First-principles data

Mg3SiO [Imma, No. 74] by DFT (r2SCAN) => calculated band gap 0.00 eV
Sr4Ag [I4/m, No. 87], (001) facet, slab thickness = 6.0 Å by r2SCAN+D3(BJ) (remark: doubtful) => density of states within about 0.2 eV of the Fermi level 1.118 states/eV per atom